* Ta (space group Im-3m, #229), [-1-11] shear on (112) at fixed hydrostatic p = 4 GPa, other σij relaxed, σ and ε taken with respect to the unsheared state at p: r2SCAN (remark: past the first instability in r2SCAN) strain normal to the shear plane at 17.5% shear strain 0.9 %, strain normal to the shear plane at 19.3% shear strain 1.0 %, strain normal to the shear plane at 21% shear strain 1.2 %, strain normal to the shear plane at 22.8% shear strain 1.4 %, strain normal to the shear plane at 24.5% shear strain 1.6 %
* In-Zn-O in the amorphous phase (In:Zn at. ratio 5:1), O atom (bonded to 3 In and 1 Zn; 3.86 Å from the defect) at an O vacancy holding one H (charge +1; as H on metal; the missing O was bonded to 4 In and 1 Zn; nearest metals Zn at 1.9 Å, In at 2.4 Å, In at 2.6 Å, In at 2.8 Å and In at 2.8 Å): r2SCAN (remark: such values missed their lab check; a learned potential made the glass) ¹⁷O quadrupole coupling C_Q (eQV_zz/h) -1.78 MHz, ηQ 0.64
* Si, interstitial yttrium atom (Y_i), charge +1, spin 1, about C3v symmetry, nucleus: Si with 4 Si at 2.33 to 2.50 Å and 1 Y at 2.87 Å, 2.87 Å from the atom with the most spin, mean of 3 alike: HSE06 (remark: the ground state is unsure; the isotropic part lacks core polarization) ²⁹Si A-tensor principal component of least magnitude 1.39 MHz, ²⁹Si hyperfine parameter A2 (principal values ordered by magnitude) 2.85 MHz, largest-magnitude principal value of the ²⁹Si hyperfine tensor -12.8 MHz
* (3NH2 + NH3)/AlN(0001) with one adsorbate on each top-layer Al, intact adsorbed AlCl3, adsorbed at an areal density of 1.00/nm²: r2SCAN on r2SCAN+rVV10 geometries (remark: the slab has an unscreened polarization field) vacuum level (VL) shift due to the adsorbate, referenced to the adsorbate-free surface 2.76 eV
* gaseous RuF2(OH), name: difluoro(hydroxo)ruthenium: r2SCAN-D4//ωB97X-D3(BJ) (remark: not checked against measurements) vertical ionization energy 9.88 eV, adiabatic ionization potential 9.43 eV, electron affinity at the fixed neutral geometry 1.94 eV
* ZrO2 (polar orthorhombic, No. 29) doped with Sc and V on 9.38% and 9.38% of the cation sites respectively, σ = 0, Zr26Sc3V3O64 SQS (one configuration), monodomain, direction 1 = longest axis, direction 3 = +P defined from the fluorite structure: PBEsol (remark: not checked against measurements) piezoelectric coefficient d31 -2.5 pm/V, piezoelectric coefficient d32 -2.1 pm/V, piezoelectric coefficient d15 -11.7 pm/V, piezoelectric coefficient d24 3.8 pm/V
* the reaction SiH3F* → SiH2F* + H* on Si/Ti-terminated Ti5Si3(0001): RPBE//rev-vdW-DF2 (remark: not checked against measurements; the program warned about an electronic state; its magnetic state may differ from rev-vdW-DF2's) ΔE_rxn (species adsorbed separately) -0.86 eV
* amorphous In-Ga-Zn oxide (In:Ga:Zn = 2:2:1), Ga atom (bonded to 5 O; 2.38 Å from the defect) at interstitial H (charge -1; as a hydroxyl; nearest metals Ga at 2.4 Å, Zn at 2.6 Å, Zn at 2.6 Å, In at 2.8 Å and Ga at 2.9 Å): HSE06 on r2SCAN geometries (remark: such values missed their lab check; a learned potential made the glass; it may ionize in a larger cell; metals trap two of the electrons, and in HSE06 such forms are almost never as stable as charge +1) C_Q(⁷¹Ga) 17.6 MHz
* TiN (100), bare, reaction Ru(EtCp)2 → C14H17Ru* + H* (by C-H scission, on the surface's metal atoms; Ru(EtCp)2 = bis(ethylcyclopentadienyl)ruthenium) at a full inhibitor layer of methanethiol (bound by MeSH → CH3S* + ½ H2; 6.2 per nm²), less one molecule per cell,, 1.78 nm² supercell: rev-vdW-DF2//r2SCAN+rVV10 (remark: not checked against measurements) ΔE_rxn (separated reactants → adsorbed products) 1.64 eV
* Pt(CH3)2(CO)2 dissociation into Pt(CH3)(CO)2 and CH3 on the Si-terminated (011) surface of PtSi (lattice axes b < a < c): RPBE//rev-vdW-DF2 (remark: this method puts whole depositions too far uphill) ΔE_rxn (species adsorbed separately) -1.56 eV
* amorphous InGaZnO4, O atom (bonded to 2 In and 2 Zn at 1.99 to 2.14 Å), defect-free, quenched sample 7: r2SCAN with semicore states (remark: such values missed their lab check; a learned potential made the glass) ¹⁷O quadrupole coupling C_Q (eQV_zz/h) -2.74 MHz
* Si(001)-(2×1):H surface, apart from the reacting sites, reaction SbH3(g) → SbH2* + H* (dissociative adsorption; SbH2 goes to the Ge atom and H to the Si atom) at the two atoms of one dimer (bare Si and bare Ge), 2.36 nm² surface cell: HSE06-D3(BJ)//r2SCAN+rVV10 (remark: r2SCAN+rVV10 missed its lab check on barriers) Ea from the adsorbed state 0.45 eV, ΔETS with reactants at infinite separation as reference -0.62 eV, barrier for the reverse reaction 2.06 eV
* amorphous Si3N4 with 4.3 NH2 and 4.3 NH per nm², reaction N-H* + HfCp2Cl2 → N-Hf(C5H5)2Cl* + HCl (HfCp2Cl2 = dichlorobis(cyclopentadienyl)hafnium), 1.16 nm² cell: rev-vdW-DF2//r2SCAN+rVV10 (remark: not checked against measurements; its edge-sharing tetrahedra may be unusually reactive; one patch of a glass that a learned potential made; the slab has a lower form) ΔE, separated reactants → separated products 0.53 eV
* reaction 1/2 [RhCl(PF3)2]2(g) + SiHCl3(g) + 3/2 H2(g) → RhSi(s) + 2 PF3(g) + 4 HCl(g): ωB97M(2) with measured sublimation enthalpies and rev-vdW-DF2's formation energy of the solid (remark: the same calculation in ωB97M-V missed its lab check) ΔH_298K for the reaction 1.68 eV
* an As dangling bond (backed by one Al, one Ga and one In) near the interface of Al2O3 on As-terminated In0.5Ga0.5As(001), 1.1 Å into the In0.5Ga0.5As from interface 1, the upper As-terminated (001) face of In0.5Ga0.5As against Al2O3, total charge 0, reaction: among the atoms of As• + HF, a step that breaks F-H and forms As-H: HSE06 (remark: one path at one site in one model; a more direct path may be much lower; not checked against measurements) energy barrier from the initial state to the transition state 0.09 eV, reverse energy barrier 0.77 eV
* AlCTi2 (space group P63/mmc, #194), interstitial oxygen atom (O_i), most stable position, O coordination: 3 Al + 2 Ti: r2SCAN (remark: rough, from a coarse k-mesh) defect relaxation volume -0.8 Å³
* the reaction CH3CH2CH2* → CH3CHCH2* + H* on N-terminated ε-TaN(10-11): RPBE//rev-vdW-DF2 activation energy from the adsorbed reactant 0.28 eV
* centrosymmetric orthorhombic HfO2 (Pbcn), εxx = εyy = -3% referred to the polar phase's (001) plane, this phase's own lowest-energy orientation: r2SCAN (remark: not checked against measurements) smallest pseudocubic lattice constant 4.879 Å, intermediate pseudocubic lattice parameter 5.089 Å, longest cell edge in the pseudocubic setting 5.816 Å
* the gas-phase reaction SiF(OMe)3 → Si(OMe)3 + F: CCSD(T)//PBE0-D3(BJ) BDE at 298 K 688.7 kJ/mol
* reaction BCl3(OH2)(g) + e⁻ → BCl3(g) + H2O⁺(g) + 2e⁻: CCSD(T)//ωB97X-D3(BJ) (remark: not checked against measurements) 0 K thermochemical limit for the reaction 12.74 eV
* bare Ru(0001), bis(ethylcyclopentadienyl)ruthenium adsorbed on a full inhibitor layer of butanethiol (bound by BuSH → C4H9S* + ½ H2; 5.7 per nm²), 1.57 nm² cell: r2SCAN+rVV10 (remark: not checked against measurements) molecular E_ads, negative for exothermic adsorption -0.57 eV
* Ga-Zn-O in the amorphous phase (Ga:Zn at. ratio 1:5), Zn atom (bonded to 4 O at 1.88 to 2.17 Å), melt-quench model no. 1, without defects: LAK on r2SCAN geometries (remark: such values missed their lab check; a learned potential made the glass) ⁶⁷Zn quadrupolar coupling constant C_Q 27.8 MHz
* Nb(CH2)(CH3)2Cl2(ads) on NbSi2(10-12) with Si termination: rev-vdW-DF2 (remark: a bond is so stretched that an adsorbate may be little more than its pieces; some starts fell apart, so it may be short-lived) shortest adsorbate-to-substrate Nb–Si bond distance 2.67 Å, nearest-neighbour distance from adsorbate Nb to surface Nb 3.18 Å, shortest adsorbate-to-substrate C–Si bond distance 1.93 Å, shortest adsorbate-to-substrate C–Nb bond distance 2.46 Å, shortest adsorbate-to-substrate H–Nb bond distance 2.02 Å, shortest adsorbate-to-substrate Cl–Nb bond distance 2.55 Å
* single Ga impurity atom in glassy SiOₓ with x = 1.5, net charge 0, mean of per-cell minimum-energy sites: r2SCAN (remark: not checked against measurements; the glass is a bond-switching model; the glass settled further in some cells) formation energy with μ_Ga = E(bulk Ga) 1.98 eV, solution energy referenced to the isolated Ga atom -0.86 eV
* indium–rhenium neutral-atom pair in isolation, lowest electronic state found, relative to the separated-atom limit: scalar-relativistic Hartree-Fock (remark: not checked against measurements) interatomic potential at 0.4 Å 8139.4 eV, interatomic potential at 0.45 Å 5622.7 eV, interatomic potential at 0.5 Å 4002.6 eV, interatomic potential at 0.6 Å 2185.8 eV, interatomic potential at 0.7 Å 1256.0 eV, interatomic potential at 0.8 Å 738.4 eV
* amorphous Si2N2O with 1.7 NH2, 3.4 OH and 3.4 NH per nm², RuO4 adsorbed, 1.18 nm² cell: optB88-vdW//r2SCAN+rVV10 (remark: not checked against measurements; an electron probably moves on adsorption; one patch of a glass that a learned potential made; the slab has a lower form) molecular E_ads, negative for exothermic adsorption -0.57 eV
* Si (Fd-3m) with Al on 3.12% of the Si sites (1.5×10²¹ cm⁻³), periodic array of neutral dopants, at the undoped r2SCAN lattice, no spin-orbit coupling: HSE06 on r2SCAN geometries (remark: not checked against measurements) band velocity renormalization v/v_undoped at the Fermi surface (corrected for Brillouin-zone folding) 0.99, unfolded-band spectral weight at kF 78 %, Al band character at EF 6.6 %, host band weight on the substitution site before doping (at the Fermi surface) 3.1 %
* clean MgO(100) slab, intact adsorbed Ti(NMe2)4, adsorbed at an areal density of 0.71/nm²: r2SCAN on r2SCAN+rVV10 geometries vacuum level (VL) shift due to the adsorbate, referenced to the adsorbate-free surface -0.21 eV
* polar o-phase (Pca21) Hf0.5Zr0.5O2 (110) film with 8 layers of metal ions and vacuum on both sides, P ∥ c, alternating Hf/Zr planes, 1 H2O(ads)/37 Å² on each face: one-shot HSE06 on r2SCAN+rVV10 orbitals and geometries (remark: not checked against measurements) relative energy (references: bulk monoclinic P21/c and free H2O, 0 K) 268.8 meV per cation, energy of the parent bulk crystal relative to the bulk monoclinic (P21/c) phase 66.7 meV per cation
* gaseous GaMe2(iPr)⁺, doublet, cation of: isopropyldimethylgallium: ωB97X-D3(BJ) Hirshfeld charge on Ga 0.65 e, Hirshfeld group charge of each methyl ligand -0.01 e, Hirshfeld partial charge of the i-Pr group 0.36 e, Hirshfeld spin on Ga 0.15, Hirshfeld spin density on each methyl ligand 0.05, Hirshfeld spin population on the isopropyl ligand 0.76
* 4H-SiC (space group P63mc), interstitial O, 4H polytype, charge 0, on the C site with 4 Si at 1.88 to 1.90 Å: r2SCAN (remark: such values missed their lab check) C 1s initial-state CLS (binding-energy scale, perfect-crystal reference) of one atom at a distance of 1.4 Å from the defect centre 0.73 eV, C 1s initial-state CLS (binding-energy scale, perfect-crystal reference) of one atom at a distance of 2.3 Å from the defect centre -0.36 eV, mean initial-state C 1s binding energy shift of 2 atoms at 2.7 Å from the defect centre, relative to the pristine crystal 0.03 eV, mean initial-state C 1s binding energy shift of 2 atoms at 2.8 Å from the defect centre, relative to the pristine crystal 0.03 eV, mean initial-state C 1s binding energy shift of 2 atoms at 3.2 Å from the defect centre, relative to the pristine crystal 0.14 eV, C 1s initial-state CLS (binding-energy scale, perfect-crystal reference) of one atom at a distance of 3.7 Å from the defect centre -0.31 eV
* rock salt-type ZnO:Mg (50% of cations), σ = 0, single SQS configuration, Zn24Mg24O48: HSE06 on r2SCAN+rVV10 geometries (remark: the same calculation in r2SCAN+rVV10 missed its lab check) relative energy with respect to the wurtzite phase 33.8 meV per formula unit